First-principles data

CsK2P (Fm-3m)
functional: a fit to the RPA's screening (on r2SCAN's bands)
inverse range of the screening: 1.13 Å⁻¹